Compound  Theory  Formation energy relative to the atom in crystalline Si [eV]
Si migration along the Si⁰–Si²⁺–O path at a rough Si(001)/SiO2 interface (entry 18, Si–Si bond length 2.34 Å, Si–O–Si bond angle 140°)  HSE  3.94